Computed values

We ran DFT-LDA on the (110) surface plane of Sc3Te4 (C2/m) (11.6 Å film) and found that its electronic density of states near the Fermi level (within about 0.2 eV) is 0.535 states/eV per atom.